formula, case, method, remark, distance of closest approach (at 1000 eV) [Å], distance of closest approach (at 3000 eV) [Å]
isolated Be⁰–Au⁰ atom pair, "lowest state identified, atoms colliding head-on, vs. initial relative kinetic energy", scalar-relativistic LDA, not checked against measurements, 0.3964, 0.2539
an isolated pair of neutral Br and Sr atoms, "lowest electronic state found, head-on collision, by centre-of-mass energy", scalar-relativistic r2SCAN, not checked against measurements, 0.624, 0.442